Simulation summary

According to HSE06 on r²SCAN+rVV10 geometries, wurtzite GaN with Sr on 8.33% of the cation sites and Zr on 8.33% of the cation sites (stress-free, one quasi-random Ga40Sr4Zr4N48 cell) (remark: this method missed its lab check) has a theoretical E_g (counting any defect levels) of 2.6 eV. At the DD-PBE0 on r²SCAN+rVV10 geometries level, a NaCl-type MgO–BeO superlattice with (001) orientation (layer thicknesses of 5 and 1 cation planes, stress-free P21 structure) (remark: not checked against measurements; functionals give different space groups) shows a theoretical E_g of 7.8 eV.